With evGW0, we obtain for Hg₂ZnS₃ (Cmc2₁) a theoretical bandgap energy of 1.43 eV.

Calculations on NdOSe (Cmce) with the Bethe-Salpeter equation (on r²SCAN's bands) yield a Bethe-Salpeter binding energy Eb of the first singlet exciton of 0.195 eV, an energy of the lowest singlet exciton relative to the lowest triplet of 159.6 meV and an energy of the first non-dark singlet exciton relative to the lowest singlet of 0.000 meV.